## Be3CdO4 (space group I-42m)
MACE-MPA-0 (machine-learned potential) results
heat of formation: -2.23 eV atom⁻¹

## ZrSiC2 (space group P3m1)
PBEsol results
heat of formation: -0.04 eV atom⁻¹

## IrAgCu4 (space group No. 6)
SevenNet-l3i5 (machine-learned potential) results
heat of formation: 0.14 eV atom⁻¹

## InGaAsSb (space group No. 160)
PBE results
heat of formation: -0.21 eV atom⁻¹

## TlBiTeSe (space group No. 12)
AM05 results
heat of formation: -0.38 eV atom⁻¹

## Sb2CO5 (space group No. 44)
PBE+D3(BJ) results
heat of formation: -1.20 eV atom⁻¹

## PbS (space group Cmcm)
r2SCAN results
remark: doubtful: it includes the strain energy of another functional's geometry
heat of formation: -0.66 eV atom⁻¹
measured: PbS (Fm-3m): formation enthalpy = -100 kJ/mol (298 K)

## InAl3N4 (space group No. 156)
PET-OMat-S+D3(BJ) (machine-learned potential) results
heat of formation: -1.09 eV atom⁻¹